The reaction HfCp(NMe2)3 → C11H22HfN3* + H* (by C-H scission; HfCp(NMe2)3 = (cyclopentadienyl)tris(dimethylamido)hafnium) at a full inhibitor layer of 1,3-dimethylimidazol-2-ylidene (bound by IMe → C5H7N2* + ½ H2; 3.4 per nm²), less one molecule per cell, on bare W(110) slab (1.48 nm² supercell) was studied in optB88-vdW//r²SCAN+rVV10 (remark: not checked against measurements; its electronic state is in doubt), where its ΔE‡ (from the adsorbed state) equals 0.63 eV.